First-principles data

We ran r2SCAN+D3(BJ) on L12-ordered Au3Cu (biaxially strained by +2% in the (111) plane) (remark: doubtful) and found that its DOS within ~0.2 eV of E_F is 0.293 states/eV per atom and its average band velocity magnitude at E_F is 9.480 10⁵ m/s.

When Sc5Sb4S (Immm) is calculated with r2SCAN, the DOS within ~0.2 eV of E_F is 0.263 states/eV per atom.

We ran r2SCAN on GdCoPb5 (P4/mmm) and found that its DOS within ~0.2 eV of E_F is 0.504 states/eV per atom, its spin polarization near E_F is -29.96 % and its largest on-site spin moment is 7.146 μ_B.

We ran TM on rock-salt TiC (uniaxial [110] strain of +0.5%) and found that its DOS within ~0.2 eV of E_F is 0.144 states/eV per atom, its E_strain is 0.310 meV per atom and its uniaxial normal stress (compression negative) is 2.196 GPa.